## Ba2CaB2Se4S2 [P-1, no. 2]
SevenNet-l3i5+D3(BJ) (machine-learned potential) results
G_VRH: 13.93 GPa
E_Hill: 36.96 GPa
frequency of the highest optical mode at Γ in the computed cell: 844.5 cm⁻¹
Ba2CaB2S6–Ba2CaB2Se6 mixing energy (C2/m endmembers as reference): -2.339 meV atom⁻¹
Poisson's ratio ν_H in the Hill approximation: 0.326
longitudinal wave speed c_L in a polycrystal: 3.589 km s⁻¹

## Ti2HfC [P63/mmc], on the lattice of Ti2AlC
r2SCAN results
density of states within about 0.2 eV of the Fermi energy: 0.561 states/eV per atom

## beta-gallium telluride
r2SCAN+D3(BJ) results
unit-cell parameter a: 4.069 angstrom
unit cell dimension c: 17.01 angstrom
mass per unit volume: 5.376 g/cm^3
average nearest-neighbor distance: 2.544 angstrom
distance from tellurium to the closest atom in its first coordination shell: 2.664 angstrom
longest Te–neighbour distance in the first coordination sphere: 2.664 angstrom
measured: a = 4.02, c = 16.71 Å (hexagonal, layered); GaTe (monoclinic, C2/m): density 5.44 g/cm³

## Al2Te5 [Cc, no. 9], in the unit cell of In2Te5
r2SCAN+D3(BJ) results
remark: without LO-TO splitting
top zone-centre optical mode: 377 cm⁻¹